{"compound": "aniline adsorbed on GaN(0001), with OH on three in four of the top Ga atoms and H2O on the rest", "system": "coverage 0.95 per nm², reacted: C6H8N (with H from the surface, unbound)", "method": "ωB97M-V//r²SCAN+rVV10", "remark": "not checked against measurements; the slab has an unscreened polarization field; the surface is metastable, as it has a lower form; other products may be lower", "reactive adsorption energy from the gas (negative if exothermic) [eV]": -0.87}
{"compound": "Mo(NH2)F3* dissociation to Mo(NH)F3* and H* on the Mo/N termination of β-Mo2N(001)", "method": "harmonic transition-state theory on optB88-vdW//rev-vdW-DF2", "remark": "the same calculation in rev-vdW-DF2 missed its lab check on barriers; the program warned about an electronic state", "log10 of the forward rate constant in s⁻¹ (200 °C)": 2.4, "log10 of the forward rate constant in s⁻¹ (300 °C)": 4.3, "log10 of the forward rate constant in s⁻¹ (400 °C)": 5.6, "log10 of the backward rate constant in s⁻¹ (300 °C, per site at unit coverages)": 1.6}